{"compound": "Sr2RuCo3Ge4", "space_group": "C222, No. 21", "system": "Fe_{Co} (site 2 of 3), substitution level 1/9", "method": "r²SCAN", "energy of substitution [eV]": 0.65}
{"compound": "MnFe2Ni", "space_group": "P-6m2, No. 187", "method": "PBEsol+DMFT", "largest local d moment surviving at long times in the paramagnet [μ_B]": 0.558, "largest instantaneous d-electron local moment [μ_B]": 2.032, "m*/m_band": 1.709}
{"compound": "Cr3NAs", "space_group": "I4/mcm", "method": "GGA-PBEsol", "remark": "doubtful", "density of states N(E) averaged over approximately EF ± 0.2 eV [states/eV per atom]": 0.803, "spin polarization near the Fermi level [%]": 2.86, "maximum spin magnetic moment on a single atom [μ_B]": 1.321}
{"compound": "PdNiGe", "space_group": "P4/nmm, No. 129", "system": "neutral Pd_{Ni}, 24-atom host supercell, chemical potentials taken from the elemental phases", "method": "PET-OMat-S (machine-learned potential)", "formation energy E_f [eV]": 0.13}